## adsorbed Sb monomer at a type-B step (triangular microfacet) on Ir(111)
transition-state theory on PBEsol with r2SCAN+rVV10's prefactor results
remark: the same calculation in r2SCAN+rVV10 missed its lab check on barriers
rate per path of descending the step by a hop (25 °C): 65 s⁻¹
rate per path of descending the step by a hop (100 °C): 8500 s⁻¹
rate per path of descending the step by a hop (250 °C): 2.2e+06 s⁻¹
rate per path of descending the step by a hop (400 °C): 4.8e+07 s⁻¹

## adsorbed Ni monomer at a type-B step (triangular microfacet) on Pt(111)
transition-state theory on RPBE with PBEsol's prefactor results
remark: the same calculation in r2SCAN+rVV10 missed its lab check on barriers
rate per path of descending the step by a hop (25 °C): 3400 s⁻¹
rate per path of descending the step by a hop (100 °C): 220000 s⁻¹
rate per path of descending the step by a hop (250 °C): 2.4e+07 s⁻¹
rate per path of descending the step by a hop (400 °C): 3.4e+08 s⁻¹

## a single Fe adatom at an A step (with a square microfacet) of Os(0001)
transition-state theory on r2SCAN+rVV10 results
remark: this method missed its lab check on barriers
rate per path of descending the step by a hop (25 °C): 650 s⁻¹
rate per path of descending the step by a hop (100 °C): 57000 s⁻¹
rate per path of descending the step by a hop (250 °C): 9.6e+06 s⁻¹
rate per path of descending the step by a hop (400 °C): 1.6e+08 s⁻¹